Computed values

When orthorhombic W7Mo5 [Cmmm, No. 65] is calculated with r2SCAN, the Bader partial charge averaged over W sites is -0.06 e and the Bader partial charge averaged over Mo sites is 0.08 e. When PtTe2 [R-3m] is calculated with r2SCAN+rVV10, the Bader partial charge averaged over Pt sites is -0.43 e and the Bader partial charge averaged over Te sites is 0.21 e. When trigonal LaCuI [P-3m1, No. 164] is calculated with r2SCAN+rVV10, the Bader partial charge averaged over La sites is 1.54 e, the Bader partial charge averaged over Cu sites is -0.86 e and the Bader partial charge averaged over I sites is -0.68 e. We ran r2SCAN on La3Fe2Ge2N3 [I4/mmm] and found that its Bader partial charge averaged over La sites is 1.77 e, its Bader partial charge averaged over Fe sites is 0.17 e, its Bader partial charge averaged over Ge sites is -0.21 e and its Bader partial charge averaged over N sites is -1.75 e. When orthorhombic Y3PdSe2 [Fddd, No. 70] is calculated with r2SCAN, the Bader partial charge averaged over Y sites is 1.75 e, the Bader partial charge averaged over Pd sites is -2.14 e and the Bader partial charge averaged over Se sites is -1.55 e. We ran r2SCAN on ZrTa2C3 [Immm] and found that its Bader partial charge averaged over Zr sites is 1.97 e, its Bader partial charge averaged over Ta sites is 2.01 e and its Bader partial charge averaged over C sites is -2.00 e. We ran r2SCAN+rVV10 on tetragonal Ba4Zn3Bi8 [P-4m2, No. 115] and found that its Bader partial charge averaged over Ba sites is 1.24 e, its Bader partial charge averaged over Zn sites is 0.15 e and its Bader partial charge averaged over Bi sites is -0.68 e. We ran r2SCAN on hexagonal NaCr3Se3 [P6_3/m, No. 176] and found that its Bader partial charge averaged over Na sites is 0.88 e, its Bader partial charge averaged over Cr sites is 0.80 e and its Bader partial charge averaged over Se sites is -1.09 e. We ran r2SCAN+rVV10 on rhombohedral ordered Mg0.2Cd0.8S [R3m, No. 160] and found that its Bader partial charge averaged over Mg sites is 1.68 e, its Bader partial charge averaged over Cd sites is 0.93 e and its Bader partial charge averaged over S sites is -1.08 e. When trigonal YSb4Te7 [P-3m1, No. 164] is calculated with r2SCAN+rVV10, the Bader partial charge averaged over Y sites is 1.78 e, the Bader partial charge averaged over Sb sites is 0.55 e and the Bader partial charge averaged over Te sites is -0.57 e. When triclinic As2Te2S [P-1, No. 2] is calculated with r2SCAN+rVV10, the Bader partial charge averaged over As sites is 0.36 e, the Bader partial charge averaged over Te sites is -0.05 e and the Bader partial charge averaged over S sites is -0.61 e. When monoclinic AgGeTe3 [Cc, No. 9] is calculated with r2SCAN+rVV10, the Bader partial charge averaged over Ag sites is 0.14 e, the Bader partial charge averaged over Ge sites is 0.40 e and the Bader partial charge averaged over Te sites is -0.18 e. When monoclinic Ba6Au3P [P2_1/c, No. 14] is calculated with r2SCAN, the Bader partial charge averaged over Ba sites is 1.12 e, the Bader partial charge averaged over Au sites is -1.59 e and the Bader partial charge averaged over P sites is -1.94 e. When monoclinic Pr3AsS5Cl2 [Cc, No. 9] is calculated with r2SCAN, the Bader partial charge averaged over Pr sites is 2.04 e, the Bader partial charge averaged over As sites is 0.81 e, the Bader partial charge averaged over S sites is -1.08 e and the Bader partial charge averaged over Cl sites is -0.77 e. We ran r2SCAN on tetragonal CeUZn2Sb2O2 [P4mm, No. 99] and found that its Bader partial charge averaged over Ce sites is 1.93 e, its Bader partial charge averaged over U sites is 2.06 e, its Bader partial charge averaged over Zn sites is 0.34 e, its Bader partial charge averaged over Sb sites is -0.97 e and its Bader partial charge averaged over O sites is -1.35 e. When Co4AmO8 [C2/m] is calculated with r2SCAN+U, the Bader partial charge averaged over Co sites is 1.49 e, the Bader partial charge averaged over Am sites is 2.39 e and the Bader partial charge averaged over O sites is -1.05 e. We ran r2SCAN+U on monoclinic Ca2CrTaO6 [P2_1/m, No. 11] and found that its Bader partial charge averaged over Ca sites is 1.60 e, its Bader partial charge averaged over Cr sites is 1.89 e, its Bader partial charge averaged over Ta sites is 2.97 e and its Bader partial charge averaged over O sites is -1.34 e. We ran r2SCAN on monoclinic Y4Sc3 [C2/m, No. 12] and found that its Bader partial charge averaged over Y sites is 0.37 e and its Bader partial charge averaged over Sc sites is -0.44 e. When tetragonal Sr2ScPt4Si3 [P-4m2, No. 115] is calculated with r2SCAN, the Bader partial charge averaged over Sr sites is 1.39 e, the Bader partial charge averaged over Sc sites is 1.56 e, the Bader partial charge averaged over Pt sites is -1.48 e and the Bader partial charge averaged over Si sites is 0.52 e. We ran r2SCAN+rVV10 on triclinic C12H15NOS [P-1, No. 2] and found that its Bader partial charge averaged over C sites is 0.11 e, its Bader partial charge averaged over H sites is 0.08 e, its Bader partial charge averaged over O sites is -1.22 e, its Bader partial charge averaged over N sites is -1.37 e and its Bader partial charge averaged over S sites is 0.08 e. We ran r2SCAN on orthorhombic AgPdSbO4 [Imma, No. 74] and found that its Bader partial charge averaged over Ag sites is 0.70 e, its Bader partial charge averaged over Pd sites is 0.91 e, its Bader partial charge averaged over Sb sites is 2.97 e and its Bader partial charge averaged over O sites is -1.14 e. When tetragonal YPt9Sn2 [P4/mmm, No. 123] is calculated with r2SCAN, the Bader partial charge averaged over Y sites is 1.80 e, the Bader partial charge averaged over Pt sites is -0.48 e and the Bader partial charge averaged over Sn sites is 1.24 e. We ran r2SCAN+U on monoclinic In3UCl7 [Cm, No. 8] and found that its Bader partial charge averaged over In sites is 0.81 e, its Bader partial charge averaged over U sites is 2.44 e and its Bader partial charge averaged over Cl sites is -0.70 e. We ran r2SCAN on tetragonal Ba2Pt4SnGe3 [P-4m2, No. 115] and found that its Bader partial charge averaged over Ba sites is 1.30 e, its Bader partial charge averaged over Pt sites is -1.00 e, its Bader partial charge averaged over Sn sites is 0.58 e and its Bader partial charge averaged over Ge sites is 0.28 e.